1. single adatom of Hf at a step of type A (square microfacet) on Os(0001): GGA-PBEsol (remark: the same calculation in r2SCAN+rVV10 missed its lab check on metal adatoms) adsorption energy at the step's foot, from the free atom (negative if bound) -9.180 eV
2. single adatom of Sn at a step of type A (square microfacet) on Ag(111): r2SCAN+rVV10 (remark: this method missed its lab check on metal adatoms) adsorption energy at the step's foot, from the free atom (negative if bound) -3.934 eV
3. single adatom of Sn at a step of type A (square microfacet) on Re(0001): RPBE (remark: the same calculation in r2SCAN+rVV10 missed its lab check on metal adatoms) adsorption energy at the step's foot, from the free atom (negative if bound) -4.495 eV
4. isolated Cu adatom at the B-type step (triangular microfacet) on Ti(0001): GGA-PBEsol (remark: the same calculation in r2SCAN+rVV10 missed its lab check on metal adatoms) adsorption energy at the step's foot, from the free atom (negative if bound) -4.225 eV
5. single adatom of Ta at a step of type A (square microfacet) on Pd(111): RPBE (remark: the same calculation in r2SCAN+rVV10 missed its lab check on metal adatoms; the adatom is metastable, as it's lower once it enters or rearranges the surface; the slab's magnetism may be an artefact) adsorption energy at the step's foot, from the free atom (negative if bound) -8.140 eV
6. single In adatom at a close-packed step on vicinal Nb(110): r2SCAN+rVV10 (remark: this method missed its lab check on metal adatoms; the slab's magnetism may be an artefact) adsorption energy at the step's foot, from the free atom (negative if bound) -3.909 eV
7. single adatom of Cu at a step of type A (square microfacet) on Zn(0001): RPBE (remark: the same calculation in r2SCAN+rVV10 missed its lab check on metal adatoms; the adatom is metastable, as it's lower once it enters or rearranges the surface) adsorption energy at the step's foot, from the free atom (negative if bound) -2.656 eV
8. single Al adatom at an Mg-substituted B-type step of Al(111), with every second edge atom replaced by Mg: r2SCAN+rVV10 (remark: this method missed its lab check on metal adatoms; the added element's arrangement is assumed) adsorption energy at the step's foot, from the free atom (negative if bound) -3.330 eV